transition-state theory on RPBE//r2SCAN+rVV10 run on α-cristobalite SiO2(101) at a hydroxyl coverage of 4.9 nm⁻² (one OH per silanol Si), reaction O-AlEt2* + N2H4 → O-AlEt(NHNH2)* + C2H6 (co-reactant's ligand exchange; following O-H* + AlEt3 → O-AlEt2* + C2H6; the grafted Al is bonded to one O and one OH of the surface), 1.63 nm² supercell (remark: r2SCAN+rVV10 missed its lab check on barriers) finished: log10 of the rate constant of crossing the barrier in s⁻¹ (from the adsorbed state, 100 °C) = 1.2, log10 of the rate constant of crossing the barrier in s⁻¹ (from the adsorbed state, 200 °C) = 3.6, log10 of the rate constant of crossing the barrier in s⁻¹ (from the adsorbed state, 300 °C) = 5.1, log10 of the rate constant of crossing the barrier in s⁻¹ (from the adsorbed state, 400 °C) = 6.2
DD-PBE0 on HSE06 geometries run on ferroelectric orthorhombic HfO2, C-for-O substitution paired with a Zr-for-Hf substitution, charge -1, spin 1/2, on the O site with 4 Hf at a mean 2.18 Å, about C1 symmetry, nucleus: Zr with 6 O at 2.05 to 2.29 Å and 1 C at 2.19 Å, part of the defect, 2.19 Å from the atom with the most spin (remark: this charge is never the stable one; the electron may be partly the host's own) finished: quadrupole coupling eQVzz/h of ⁹¹Zr = -19.6 MHz, net spin on the atom (in its Voronoi cell) = 0.069 electrons